{"formula": "rhombohedral Ti₂SbS", "sg": "R3m", "case": "neutral vacancy on the antimony sublattice, 52-atom host supercell", "xc": "DFT-r2SCAN", "electronic DOS in a window of about ±0.4 eV centered on the Fermi energy [states/eV per atom]": 0.662}
{"formula": "tetragonal Ba₄As", "sg": "I4/m", "case": "neutral barium interstitial, 25-atom host supercell", "xc": "WC", "electronic DOS in a window of about ±0.4 eV centered on the Fermi energy [states/eV per atom]": 0.934}
{"formula": "Ga5AlAs2Sb4", "sg": "Pmm2", "case": "neutral H interstitial, 24-atom cell", "xc": "DFT-r2SCAN", "computed largest spacing between adjacent energy levels near the Fermi level [eV]": 0.344, "computed E_gap (HOMO-LUMO) [eV]": 0.000}
{"formula": "trigonal zirconium molybdate", "sg": "P3̄m1", "case": "gold replacing molybdenum, 16.7% Au doping", "xc": "r²SCAN+D3(BJ)", "computed largest spacing between adjacent energy levels near the Fermi level [eV]": 2.567, "computed E_gap (HOMO-LUMO) [eV]": 0.647}
{"formula": "TaIrSi", "sg": "Pnma", "case": "(001) surface, 10.9 Å film", "xc": "HSE12s", "computed E_gap [eV]": 0.00}
{"formula": "orthorhombic Zr₂TiGeO₈", "sg": "Cmmm", "case": "phosphorus replacing oxygen (next to 1 Ge and 2 Zr), 1 of 32 replaced", "xc": "r²SCAN+D3(BJ)", "remark": "doubtful: it includes the strain energy of another functional's geometry", "ΔE_sub [eV]": 7.45}
{"formula": "hexagonal MgNi₃(0001)", "sg": "P6₃/mmc", "case": "4.1 Å thin film", "xc": "DFT (LDA)", "WF [eV]": 4.40}
{"formula": "rhombohedral Ga₄AlAs₄Sb(112̄0)", "sg": "R3m", "case": "8.1 Å thin film", "xc": "DFT-r2SCAN", "surface formation energy [J/m2]": 0.65}